| crystal | space group | functional | result |
|---|---|---|---|
| Sr3TeS2 | P-3m1 | r2SCAN + SOC | undoped Seebeck coefficient (900 K) -495 μV/K |
| MgMnGa$_2$O$_6$ | No. 146 | r2SCAN+U and HSE06 | elastic constant (C15) 0.1 GPa |
| Be$_2$GeSiAs$_4$ | No. 82 | r2SCAN | elastic constant (C11) 140 GPa; elastic constant (C12) 50.5 GPa; elastic constant (C13) 49.8 GPa; elastic constant (C33) 143 GPa; elastic constant (C44) 74.0 GPa; elastic constant (C66) 74.3 GPa |
| face-centered cubic Pt | - | r2SCAN | resistivity rise at 300 K 0.35 % per K; resistivity at 77 K 1.9 μΩ cm; resistivity of 8nm wire along best of three axes at 300 K 16 μΩ cm; current weighted mean free path at 300 K 5.5 nm; Drude lifetime at 300 K 6.7 fs; electronic thermal conductivity by Wiedemann Franz at 300 K 79 W/(m K) |